First-principles data

Crystal; Space group; System; Theory; Result
(11-20) ordered InP0.4As0.6 surface; R3m, #160; 8.6-Å-thick slab; DFT (PBE); "⟨dNN⟩ 2.599 Å; slab thickness between the outermost nuclei 7.178 Å; minimum atomic pair distance r_min 2.548 Å"
(001) Ti2NbN3 surface; I4/mmm, #139; 6.4-Å-thick slab; rVV10; calculated electronic band gap 0.00 eV